Computed values

Calculations on tetragonal BaO<sub>6</sub>PbTi<sub>2</sub> in I4mm with DFT (PBE) (remark: doubtful: it includes the strain energy of another functional's geometry) yield a formation energy referenced to the P4mm phases of PbTiO<sub>3</sub> and BaTiO<sub>3</sub> of 2.130 meV per atom.

Calculations on tetragonal Ba<sub>3</sub>O<sub>12</sub>PbTi<sub>4</sub> in I4mm with PBE+U (remark: doubtful: it includes the strain energy of another functional's geometry) yield a formation energy referenced to the P4mm phases of PbTiO<sub>3</sub> and BaTiO<sub>3</sub> of 4.356 meV per atom.